Computed values

DFT-r2SCAN run on Al₆Ru(001) (Cmcm, orthorhombic), outermost layer Al, subsurface RuAl₂ finished: work function = 4.36 eV
r²SCAN with HSE06 band edges run on olivine-type Ca₂GeO₄ (remark: only lower bounds) finished: p type limit above valence band = 0.96 eV, n type limit below conduction band = 0.23 eV